Calculated properties

The neutral Cl vacancy in a sheet of CaPb2O2Cl2 (35 atoms/cell) was studied in HISS, where its computed largest energy gap near the Fermi level equals 2.868 eV, its computed electronic gap between occupied and empty levels equals 1.193 eV, its total spin magnetic moment of the cell equals 1 μB and its highest spin moment of any atom equals 0.100 μB. Vanadium on the W site in Nb4W2C5 (space group C2) (doped with 16.7% vanadium) was studied in DFT-r2SCAN, where its a equals 5.399 Å, its unit cell dimension b equals 9.471 Å, its lattice constant c equals 5.373 Å, its average distance from the impurity site to the 5 nearest atoms equals 2.142 Å and its ΔV/V (per-atom volumes) equals -0.494 %. Within DFT (LDA), the (1 0 0) surface of In3Al2As4Sb (space group Imm2) (8.5 Å thick film) (remark: doubtful: it includes the strain energy of another functional's geometry) is found to have a surface energy of 0.67 J/m2. An isolated sheet of WSTe (space group Imm2) (2L) was studied in rVV10, where its harmonic mean of the directional hole effective masses equals 2.506 mₑ. An isolated sheet of ZnPS3 (space group R-3) (1 monolayer) was studied in rVV10, where its ionization potential equals 6.22 eV. LaY3PtCu3 (space group Pmm2) was studied in DFT-r2SCAN, where its B_0 equals 72 GPa. The (100) surface of Fe2Co2Al7 (space group C2/m) (8.9 Å film) was studied in PET-OMat-S (machine-learned potential), where its surface energy equals 2.12 J/m2. Neutral interstitial Cs in CsRbHCl (space group R3m) (28 atoms/cell) was studied in DFT-HSE06, where its computed largest energy gap near the Fermi level equals 3.159 eV, its computed electronic gap between occupied and empty levels equals 0.615 eV, its total spin magnetic moment of the cell equals 1 μB and its highest spin moment of any atom equals 0.028 μB. Co2Pt2Ni7 (space group C2/m) was studied in DFT-r2SCAN, where its shortest interatomic distance equals 2.400 Å. PbSn2SSe2 (space group Fmmm) was studied in MACE-MPA-0 (machine-learned potential), where its cell volume per atom equals 27.6 Å^3/atom. Within rMS-RPBEl, the (10-11) surface of SrO (space group P63/mmc) (14.9 Å thick film) is found to have an E_vac − E_CBM of 1.95 eV. When SrO (Fm-3m) is measured, the electron affinity is 1 eV. Cd2Sn2PSb3 (space group C2) was studied in PET-OMAD-S (machine-learned potential), where its Voigt–Reuss–Hill shear modulus equals 20.41 GPa, its Young's modulus E in the Hill approximation equals 53.38 GPa, its VRH Poisson's ratio equals 0.308, its polycrystalline P-wave velocity equals 3.608 km/s, its transverse elastic wave velocity in the polycrystal equals 1.901 km/s and its elastic-constant Debye temperature T_D equals 200.3 K.